Within rev-vdW-DF2//r²SCAN+rVV10, the reaction MoO2(acac)2 → C10H13MoO6* + H* (by C-H scission, with the H going to the surface's N; MoO2(acac)2 = bis(acetylacetonato)dioxomolybdenum) on clean c-TaN(100), distorted (1.54 nm² cell) (remark: r2SCAN+rVV10 missed its lab check on barriers; crowded by its periodic images; its electronic state is in doubt; other bonds change too; the ideal slab's distortion is peculiar to this cell) is found to have a highest energy barrier from a minimum lying on the path itself of 1.16 eV.